First-principles data

compound  symmetry  functional  result
CuCaSi  P6₃/mmc, #194  r2SCAN+rVV10, for the best-conducting or the mean polarisation  lowest plasmon energy (best-conducting or mean polarization) 3.40 eV
MnPd2Zn  I4/mmm  DFT-r2SCAN  density ρ 9.64 g/cm³; ΔE vs. competing phases 4 meV per atom; energy of cohesion 3.79 eV/atom; electronic DOS g(EF) 0.15 per eV per atom